Simulation summary

HgAu<sub>2</sub>O<sub>4</sub> (space group No. 88) / r2SCAN+rVV10 / calculated density 12.03 g/cc / energy above the convex hull of competing phases -87 meV per atom / atomisation energy per atom 3.16 eV atom⁻¹